With HSE06+D3, we obtain for Tl4In2Se5 [P4_132, cubic] a net magnetic moment of 0.0 μB per atom. With r²SCAN+rVV10, we obtain for B2S2O9 [C2, monoclinic] a net magnetic moment of 0.0 μB per atom.